{"compound": "1L-WSeS/1L-PtTeSe", "method": "HSE06 with r²SCAN's spin-orbit shift", "computed Eg(PtTeSe) [eV]": 1.131, "computed Eg(WSeS) [eV]": 1.904}
{"compound": "CoSi₂ contact to H-terminated diamond(001)", "method": "r²SCAN with HSE06 band edges", "remark": "this method failed its lab check", "electron Schottky barrier [eV]": 4.88, "hole Schottky barrier [eV]": 0.41}
{"compound": "P-6m2 TaN(10-11) on Pnma SnS(100)", "method": "r²SCAN+rVV10", "smallest cross-interface atomic separation [Å]": 2.44, "dipole potential step across the interface [eV]": 0.73}
{"compound": "Zr contact to AlN(101̄0)", "method": "DFT-r2SCAN", "interfacial energy σ [J/m2]": 0.66}
{"compound": "GeS(001) (Pnma) with a NdCd(100) (Pm3̄m) overlayer", "method": "r²SCAN+rVV10", "smallest cross-interface atomic separation [Å]": 2.68, "dipole potential step across the interface [eV]": -0.09}
{"compound": "Ce(111) on TiSi(001)", "method": "r²SCAN+rVV10", "remark": "this method failed its lab check", "work of separation (WoS) [J/m2]": 2.90, "Wad (capped at 2γ_metal) [J/m2]": 2.87, "wetting angle [degrees]": 0}
{"compound": "PtCoO₂ contact to AlN(101̄0)", "method": "DFT-r2SCAN", "interfacial energy σ [J/m2]": -1.16}
{"compound": "crystalline Ta₃Be gate on a-HfO₂", "method": "r²SCAN with HSE06 band edges", "remark": "a learned potential made the glass; doubtful", "hole Schottky barrier [eV]": 4.227}
{"compound": "Sr₃SiO₅(101) (P4/ncc)/Bi₂Se₃(0001) (R3̄m) interface", "method": "r²SCAN+rVV10 with HSE06 band edges", "valence band offset of Sr₃SiO₅ with respect to Bi₂Se₃ [eV]": -1.20}
{"compound": "Ru3Fe on amorphous HfO2", "method": "r²SCAN with HSE06 band edges", "remark": "a learned potential made the glass; doubtful", "hole Schottky barrier [eV]": 3.485}
{"compound": "TaB₂ contact to CdSe(0001)", "method": "r²SCAN with HSE06 band edges", "remark": "this method failed a lab check: a barrier's change between two contacts on one III–V crystal; this method failed a lab check: a barrier's change between two nitrides or other such compounds on Si or Ge", "electron Schottky barrier [eV]": -0.45, "hole Schottky barrier [eV]": 1.86}
{"compound": "Pd(100) (Fm3̄m) with a ZnGa₂O₄(100) (Fd3̄m) overlayer", "method": "r²SCAN+rVV10", "remark": "an idealized interface; this method failed its lab check", "inverse areal capacitance of the interface with ions free to relax [m²/F]": -0.4, "ΔEOT in the static (relaxed-ion) limit [Å]": -0.2}
{"compound": "Ru2P on ZnO(10-10)", "method": "r²SCAN with HSE06 band edges", "remark": "this method failed its lab check", "electron Schottky barrier [eV]": -0.03, "hole Schottky barrier [eV]": 2.53}
{"compound": "interface of β-AlGaO₃ with β-AlₓIn₁₋ₓGaO₃ (x = 0.75) grown on β-AlGaO₃(001)", "method": "a dielectric-dependent hybrid with spin–orbit coupling", "conduction band offset of β-Al₀.₇₅In₀.₂₅GaO₃ with respect to β-AlGaO₃ [eV]": -0.576, "computed Eg(β-AlGaO₃) [eV]": 6.349, "computed Eg(β-Al₀.₇₅In₀.₂₅GaO₃) [eV]": 5.632}
{"compound": "double-layer LiAlP₂S₆", "method": "r²SCAN+rVV10", "remark": "this method failed a lab check: work of separation", "interlayer separation energy [J/m2]": 0.215}
{"compound": "PtCoO₂ contact to SiGe(001)", "method": "r²SCAN with HSE06 band edges", "remark": "this method failed its lab check", "electron Schottky barrier [eV]": 0.89, "hole Schottky barrier [eV]": 0.14}